First-principles data

Compound & Space group & System & Theory & Remark & Result \\
\hline
clean (110)-oriented RuAl surface & - & surface Ru atom (bonded to H, 6 Al and 4 Ru; level with the adsorbate-free surface's top heavy atom; one of 2 alike) beside intact adsorbed Al(NMe2)3, coverage 1.00 per nm² & r2SCAN+rVV10 & - & d_Ru-H 2.01 angstrom; shortest Ru–Al bond 2.54 angstrom; max. Ru-Al bond distance 2.60 angstrom; min. Ru-Ru bond distance 2.97 angstrom; upper end of the Ru–Ru bond-length range 3.02 angstrom \\
Mo(110) with one threefold-site O atom per two top-layer Mo atoms (2×1 periodicity) & - & surface Mo atom (bonded to H, O and 10 Mo; 1.1 Å below the adsorbate-free surface's top heavy atom) beside intact adsorbed GeH4, coverage 0.89 per nm² & PBEsol ΔSCF on r2SCAN+rVV10 geometries & its lab check passed, but had no case like this; at best metastable, as a reacted form is lower & Mo 3d5/2 core-level binding energy relative to E$_F$ (calibrated against one experimental peak) 228.01 eV; binding energy offset of the molybdenum 3d5/2 photoemission peak from the substrate's own peak 0.11 eV \\
Si & Fd$\bar{3}$m, #227 & Rh_Si at the 90° Shockley partial, Burgers vector 1/6⟨112⟩, line along ⟨110⟩, glide plane (111), core structure: glide set, with the double-period reconstruction, one defect per 15.4 Å of line & DFT-r2SCAN & this method missed its lab check & defect–dislocation binding energy at E$_F$ = E$_V$ + 0.07 eV, positive for attraction 0.28 eV; defect–dislocation binding energy at E$_F$ = E$_V$ + 0.59 eV, positive for attraction 1.09 eV \\
reaction RuO(tmm)* → Ru(tmm)* + O* on Ru(10-11) & - & tmm: trimethylenemethane & harmonic transition-state theory on rev-vdW-DF2 & this method missed its lab check on barriers & decadic logarithm of the forward rate coefficient in s⁻¹ at 200 °C 7.2; decadic logarithm of the forward rate coefficient in s⁻¹ at 300 °C 8.2; decadic logarithm of the forward rate coefficient in s⁻¹ at 400 °C 8.9; log10 of the site-normalized backward rate constant in s⁻¹ at unit coverages, 300 °C 7.1 \\
carbon–sulfur neutral-atom pair in isolation & - & lowest electronic state found, classical scattering by the repulsive part of the potential, by centre-of-mass energy & scalar-relativistic r2SCAN & not checked against measurements & diffusion cross section at 100 eV 1.97 Å²; diffusion cross section at 300 eV 1.00 Å²; diffusion cross section at 1000 eV 0.407 Å² \\
a-Si$_4$O$_5$N$_2$ & - & reaction Si-N + HF → Si-F + H-N of one molecule with one Si-N bond, at one 1.62 Å bond picked for a low transition state, with the attacked Si bonded to 3 N and 1 O, and the leaving N to 2 Si at an angle of 142° to the bond & r2SCAN+rVV10 & this method missed its lab check on reaction energies; a learned potential made the glass; the attacked bond doesn't fully break & reaction energy ΔE referenced to the isolated molecule and the bare glass, negative if favorable -2.08 eV \\
Ir(111): cyclo[C(CH$_3$)N(CH$_3$)SiHN(CH$_3$)]* → cyclo[C(CH$_3$)N(CH$_3$)SiN(CH$_3$)]* + H* & - & - & RPBE//rev-vdW-DF2 & not checked against measurements & energy of reaction with all species adsorbed separately 0.31 eV \\
A15 Mo$_3$Sn & Pm$\bar{3}$n, #223 & - & DFT-r2SCAN & not checked against measurements & ballistic conductance per unit area across the (001) plane 0.774 ×10¹⁵ S/m²; ballistic conductance per unit area across the (110) plane 0.755 ×10¹⁵ S/m²; ballistic conductance per unit area across the (111) plane 0.754 ×10¹⁵ S/m²; direction-averaged specific Sharvin conductance 0.762 ×10¹⁵ S/m² \\
the reaction SiH2I* → SiH2* + I* on Ni-terminated δ-Ni2Si(100) (axes b < a < c) & - & - & harmonic transition-state theory on rev-vdW-DF2 & this method missed its lab check on barriers & log10 of the site-normalized backward rate constant in s⁻¹ at unit coverages, 300 °C 7.2 \\
Al$_{0.25}$Ga$_{0.75}$N/GaN(0001) with the Al$_{0.25}$Ga$_{0.75}$N coherently strained to the substrate & - & mean line of the regular Al atoms inside the Al0.25Ga0.75N in a stack & PBEsol on HSE06 geometries & one small model of the interface; the alloy is an ordered stand-in; the frozen core made Al's shifts 12% off in test molecules & σ(ΔE$_B$) over atoms for Al 2p (initial state) 0.02 eV \\
the gas-phase dissociation PH2(NCO)⁺ → PH(NCO) + H⁺ & - & - & ωB97M-V//ωB97X-D3(BJ) & not checked against measurements & dissociation energy at 0 K 7.38 eV \\
α-cristobalite SiO$_2$(101) with single silanols (one OH per surface Si) at 4.9 per nm² & - & reaction O-HfCl3* + H2Se → O-HfCl2(SeH)* + HCl (co-reactant's ligand exchange; following O-H* + HfCl4 → O-HfCl3* + HCl; the grafted Hf is bonded to one O and one OH of the surface), 1.63 nm² cell & transition-state theory on r2SCAN+rVV10 & this method missed its lab check on barriers; a lower path may exist; the products lie above the transition state & log10 k (s⁻¹) for barrier crossing from the adsorbed state, 300 °C 4.5; log10 k (s⁻¹) for barrier crossing from the adsorbed state, 400 °C 5.7 \\
gaseous Co(CO)2(NO)(CNMe) & - & name: dicarbonyl(methyl isocyanide)(nitrosyl)cobalt & PBE0-D3(BJ)//ωB97X-D3(BJ) & not checked against measurements & IE_ad 7.04 eV; adiabatic electron affinity 0.64 eV; anion vertical electron detachment energy (VEDE) 1.35 eV \\
Lu-substituted wurtzite Ga$_{0.75}$Sc$_{0.25}$N (8.33% cation-site substitution) & - & stress-free, one quasi-random Ga32Sc12Lu4N48 cell, uniform polarization reversal through the layered hexagonal structure & r2SCAN+rVV10 & not checked against measurements & energy barrier to polarisation reversal, ΔE$_b$ 213.7 meV per formula unit; energy of the switched state relative to the initial state, with the dopant sites unchanged 7.9 meV per formula unit; switched charge density along c divided by two (P$_s$) 114.5 μC/cm2 \\
Al_Ti in a stack of (010)-oriented m-HfO$_2$ between (001)-oriented TiN electrodes with an O excess of 7.5 nm⁻² & - & in the electrode's outer plane at interface 1, at a site bonded to 5 N + 1 O, 9.4×10¹³ per cm² & DFT-HSE06 & one site in one model; only its sign was checked against measurements & electron Schottky barrier shift (positive if the effective work function rises) 0.07 eV \\
beta-Si3N4 & P63/m & Sb on Si's site, charge 0, spin 1/2, about Cs symmetry, nucleus: Si with 4 N at 1.71 to 1.74 Å, 5.89 Å from the atom with the most spin, mean of 2 alike & PBEsol on HSE06 geometries & this charge is never the stable one; the isotropic part lacks core polarization & ²⁹Si isotropic hf coupling (A$_{xx}$ + A$_{yy}$ + A$_{zz}$)/3 -9.71 MHz; anisotropic ²⁹Si hyperfine constant b (A∥ = a + 2b) -0.56 MHz \\
gas-phase dissociative electron attachment e⁻ + InMe(NEtMe) → InMe⁻ + NEtMe & - & - & r2SCAN-D4//ωB97X-D3(BJ) & not checked against measurements & E$_{th}$ (thermochemical, 0 K) 0.77 eV \\
anti-aligned PtS$_2$ bilayer in the AbC AcB registry & - & at +4% biaxial strain, sites lettered from the bottom, anions in capitals & optB86b-vdW & not checked against measurements; sensitive to the choice of valence shells & interlayer distance between facing atomic planes 2.699 angstrom \\
gas-phase dissociation Al(SiMe3)Cl → AlCl + SiMe3 & - & - & PBE0-D3(BJ)//ωB97X-D3(BJ) & not checked against measurements & ΔE$_{diss}$(0 K) 1.21 eV \\
post-reactive complex for ZrF$_4$ + SiH$_4$ → Zr(SiH$_3$)F$_3$ + HF (silylation, gas phase) & - & singlet & ωB97X-D3(BJ) & - & r_Zr–F (bond cleaved in the reaction) 2.41 angstrom; Zr-F Mayer bond order (bond broken by the reaction) 0.22; r_H–Si (bond cleaved in the reaction) 2.38 angstrom; H-Si Mayer bond order (bond broken by the reaction) 0.07; r_Zr–Si (bond formed during the reaction) 2.76 angstrom; Zr–Si Mayer BO (bond made in the reaction) 0.82 \\
AlN & - & V$_\text{N}$-C$_\text{N}$ pair, charge +3, spin 1/2, about Cs symmetry, nucleus: N with 4 Al at 1.88 to 1.92 Å, 3.08 Å from the atom with the most spin, mean of 2 alike & r2SCAN on HSE06 geometries & - & e²Qq/h (¹⁴N) 0.49 MHz; atomic spin population (Voronoi partitioning) 0.068 electrons \\
alpha-Al$_2$O$_3$ & R$\bar{3}$c, #167 & Ag$_\text{Al}$ center, charge -2, Ag relaxed off the site, no free-carrier scattering, 1e20 defects/cm³, averaged over directions & PBEsol (partly with r2SCAN force constants) + T-matrix and Boltzmann transport & the same calculation in r2SCAN missed its lab check on dopants that give free carriers; the defect's scattering is probably a little low; may not be converged in the phonon mesh & phonon thermal conductivity at 200 K 36.5 W/m-K; phonon thermal conductivity at 400 K 18.5 W/m-K; phonon thermal conductivity at 600 K 13.0 W/m-K \\
O-Hf3 dangling bond near the amorphous-HfO$_2$/monolayer-MoS$_2$ heterointerface & - & 1.5 Å into the amorphous HfO2 from interface 2, Fermi level at the VBM of monolayer MoS2, against H2 molecules & HISS & one site in one model; not checked against measurements & defect formation energy at charge 0, measured from the H-passivated configuration of the site 2.83 eV; defect formation energy at charge -1, measured from the H-passivated configuration of the site 3.23 eV \\
(110)-oriented RuO$_2$ with a clean surface & - & etch step HCl(g) → Cl (on 1 Ru) + H (on 1 O) (HCl splitting its H-Cl bond, starting over Ru and O), 1.18 nm² cell & r2SCAN+rVV10 & not checked against measurements; r2SCAN+rVV10's magnetism here may be an artefact & ΔE$_{rxn}$ (separated reactants → product) -2.20 eV \\